Within PET-OMAD-S (machine-learned potential), InBN2 in R3 is found to have a mean atomic volume of 12.2 Å^3/atom.